DFT results

Task: estimate the r²SCAN result for Ga4Pt13Y6 (Im-3m, #229).
Answer: occupation n_4d per Y atom 2.0, band center ε_4d − EF of occupied Y states -3.26 eV, occupation n_5d per Pt atom 9.0, band center ε_5d − EF of occupied Pt states -3.70 eV, occupation n_4s per Ga atom 1.2 and band center ε_4s − EF of occupied Ga states -7.70 eV

Task: estimate the r²SCAN result for ordered Mg0.75Zn0.25Ag (I4/mmm, #139).
Answer: occupation n_4d per Ag atom 9.9, band center ε_4d − EF of occupied Ag states -5.39 eV, occupation n_3d per Zn atom 10 and band center ε_3d − EF of occupied Zn states -7.62 eV

Q: What does r²SCAN give for Ir2NiMo (I4/mmm, #139)?
A: The occupation n_4d per Mo atom is 5.2, the band center ε_4d − EF of occupied Mo states is -3.50 eV, the occupation n_3d per Ni atom is 8.8, the band center ε_3d − EF of occupied Ni states is -1.95 eV, the occupation n_5d per Ir atom is 7.9 and the band center ε_5d − EF of occupied Ir states is -3.60 eV.

Q: What does r²SCAN give for VW5Ir6 (Immm)?
A: The occupation n_3d per V atom is 3.9, the band center ε_3d − EF of occupied V states is -2.02 eV, the occupation n_5d per W atom is 4.9, the band center ε_5d − EF of occupied W states is -3.26 eV, the occupation n_5d per Ir atom is 7.8 and the band center ε_5d − EF of occupied Ir states is -3.67 eV.

Q: What does r2SCAN+U give for K2MnPO3F4 (P21/c)?
A: The occupation n_2p per O atom is 5.1, the O 2p-band center vs. VBM (occupied states) is -3.26 eV, the occupation n_2p per F atom is 5.7 and the F 2p-band center vs. VBM (occupied states) is -3.94 eV.

Task: estimate the r2SCAN+rVV10 result for C7H9ClN4O (P-1, #2).
Answer: occupation n_2p per C atom 2.4, C 2p-band center vs. VBM (occupied states) -5.49 eV, occupation n_1s per H atom 0.6, H 1s-band center vs. VBM (occupied states) -5.77 eV, occupation n_2p per O atom 4.7 and O 2p-band center vs. VBM (occupied states) -2.94 eV

Q: What does r2SCAN+rVV10 give for VCuCaTe3 (P2_1/m, #11)?
A: The occupation n_3d per Cu atom is 9.8, the band center ε_3d − EF of occupied Cu states is -2.76 eV, the occupation n_3d per V atom is 3.8, the band center ε_3d − EF of occupied V states is -1.33 eV, the occupation n_5s per Te atom is 1.8 and the band center ε_5s − EF of occupied Te states is -11.30 eV.

Q: What does r²SCAN give for Ga4AuNi5 (P4/mmm, #123)?
A: The occupation n_3d per Ni atom is 8.9, the band center ε_3d − EF of occupied Ni states is -2.00 eV, the occupation n_5d per Au atom is 9.7, the band center ε_5d − EF of occupied Au states is -4.70 eV, the occupation n_4s per Ga atom is 1.1 and the band center ε_4s − EF of occupied Ga states is -7.82 eV.

Q: What does r²SCAN give for Cu2Au2Zn7 (C2/m)?
A: The occupation n_3d per Cu atom is 9.8, the band center ε_3d − EF of occupied Cu states is -3.49 eV, the occupation n_5d per Au atom is 9.8, the band center ε_5d − EF of occupied Au states is -5.31 eV, the occupation n_3d per Zn atom is 10 and the band center ε_3d − EF of occupied Zn states is -7.73 eV.

Q: What does r2SCAN+U give for LiNpO6As (P-1, #2)?
A: The occupation n_6d per Np atom is 1.6, the Np 6d-band center vs. VBM (occupied states) is -3.37 eV, the occupation n_5f per Np atom is 3.7, the Np 5f-band center vs. VBM (occupied states) is -1.40 eV, the occupation n_4s per As atom is 0.5 and the As 4s-band center vs. VBM (occupied states) is -8.25 eV.

Q: What does r²SCAN give for ZnPd2Mg2Sc (Pmc2_1, #26)?
A: The occupation n_3d per Sc atom is 1.8, the band center ε_3d − EF of occupied Sc states is -2.16 eV, the occupation n_4d per Pd atom is 9.6, the band center ε_4d − EF of occupied Pd states is -3.53 eV, the occupation n_3d per Zn atom is 10 and the band center ε_3d − EF of occupied Zn states is -7.36 eV.

Task: estimate the r²SCAN result for pyrochlore indium disilicate.
Answer: occupation n_2p per O atom 5.0 and O 2p-band center vs. VBM (occupied states) -3.14 eV

Q: What does r²SCAN give for Mn3GeN (Cmcm, #63)?
A: The occupation n_2p per N atom is 4.4 and the band center ε_2p − EF of occupied N states is -5.27 eV.

Task: estimate the r2SCAN+rVV10 result for Ca2S (R-3m).
Answer: occupation n_3p per S atom 5.4 and band center ε_3p − EF of occupied S states -4.47 eV

Task: estimate the r²SCAN result for Al9Pd2Ba3 (Immm, #71).
Answer: occupation n_5p per Ba atom 5.9, band center ε_5p − EF of occupied Ba states -13.69 eV, occupation n_4d per Pd atom 9.4, band center ε_4d − EF of occupied Pd states -3.68 eV, occupation n_3p per Al atom 2.4 and band center ε_3p − EF of occupied Al states -2.81 eV

Task: estimate the r2SCAN+rVV10 result for C8H8OS2 (P-1, #2).
Answer: occupation n_3p per S atom 3.8 and S 3p-band center vs. VBM (occupied states) -3.90 eV